Calculated properties

crystal; space group; system; theory; remark; volume per atom [Å³ per atom]
Co3AlCu3; Imm2, orthorhombic; -; PET-OMat-S (machine-learned potential); -; 11.7
Sn2SiGe2; R3m, rhombohedral; -; PET-OMat-S (machine-learned potential); -; 28.0
Sb3AsSeS2; Cm, monoclinic; -; DFT-LDA; -; 25.2
In7GaP2As6; Pmm2, orthorhombic; biaxially strained by +2% in the (001) plane; r2SCAN meta-GGA; -; 27.5
Cs2PdTeO6; P-3m1, trigonal; -; r2SCAN meta-GGA; -; 19.2
Sr2PdAuIn4; Amm2, orthorhombic; -; WC; -; 24.6
In3Sc2N5; C2/m; +3% uniaxial strain along [001]; DFT (PBEsol); -; 12.3
Sn3S2Te; P-3m1, trigonal; -; CHGNet 0.3.0 (machine-learned potential); -; 27.5
LiHfIrSn; F-43m, cubic; -; HSE06 hybrid DFT; -; 16.4
K3GaH2F4; C2/m, monoclinic; -; r²SCAN+rVV10; -; 15.4
CrPt3As2; Ibam, orthorhombic; -; r2SCAN meta-GGA; not the ground state; 16.2
SrMg2Ag4; I4/mmm, tetragonal; uniaxially strained by +2% along [110]; r2SCAN meta-GGA; -; 21.4